Compound & Symmetry & Functional & Exfoliation energy [meV/Å²] \\
\hline
Cl2 P1 Zr2 & R-3m & optB86b-vdW & 18.4 \\
yellow thallous iodide & - & rev-vdW-DF2 & 19.2 \\
ZrTe₃ (zirconium tritelluride) & P2₁/m & r²SCAN+D4 & 18.5 \\
MoO₃ (molybdic oxide) & C222₁ & r²SCAN+D4 & 28.9 \\